[LAK] BaKSb(110) (F-43m), 8.6 Å thick: CBM depth below vacuum = 2.4 eV